Fe3Ni (P2/m); r²SCAN; shortest Fe–Fe distance 2.45 Å; closest Fe–Ni contact distance 2.46 Å
Sr6Bi2PN (P21/c); r2SCAN + SOC; valence-band spin splitting 0.00 meV; spin-splitting parameter α of the valence band 0.00 eV Å; CB spin splitting 0.00 meV; spin-splitting parameter α of the conduction band 0.00 eV Å